Computed values

DFT-r2SCAN run on cubic double perovskite UZnBa2O6, (110) face finished: surface formation energy = 0.83 J/m²